Computed values

Mg9Ni6Ga4O21 [P-1] by r2SCAN+U → modulus of rigidity (G) 110 GPa, elastic modulus 272 GPa
SrCuRhS3 [P-31m] by HSE06 → computed direct band gap 2.11 eV, computed SOC-corrected band gap 1.62 eV
Ca4GeSi3 [Pmm2] by r2SCAN → mass per unit volume 2.75 g/cc, decomposition energy (negative if stable) 3 meV/atom, E_coh 3.92 eV atom⁻¹, Fermi-level density of states 0.36 per eV per atom
PbZrO4 [P2_1] by r2SCAN → mass per unit volume 7.89 g/cc, decomposition energy (negative if stable) 29 meV/atom, E_coh 5.64 eV atom⁻¹
Ca10Ti9H4O26 [Pm] by r2SCAN+U → net spin moment 0.0 μB/atom
Mg2ZnN2 [P6_3/mmc] by r2SCAN → mass per unit volume 3.44 g/cc, decomposition energy (negative if stable) 18 meV/atom, E_coh 3.55 eV atom⁻¹
MgNiZrTi3O10 [P-1] by HSE06 → computed direct band gap 4.02 eV, mass per unit volume 4.57 g/cc, decomposition energy (negative if stable) 62 meV/atom
Y2Ti3O7S2 [Amm2] by HSE06 → computed direct band gap 1.79 eV, computed SOC-corrected band gap 1.78 eV, mass per unit volume 4.21 g/cc, decomposition energy (negative if stable) 64 meV/atom